{"formula": "Hf3SnO8", "sg": "P2", "xc": "r²SCAN+D3(BJ)-ATM", "remark": "doubtful: it includes the strain energy of another functional's geometry", "alloy formation enthalpy from the Pbcn parent compounds SnO2 and HfO2 [meV/atom]": 9.636}